Calculated properties

monoclinic HfO2 [P21/c], Ba on Hf's site next to S on O's site, charge +4, at a 3-fold site of O, C1 symmetry by r2SCAN -> average distance between the defect S atom and 3 neighboring O atoms 1.551 Å, net μ_spin 0 Bohr magnetons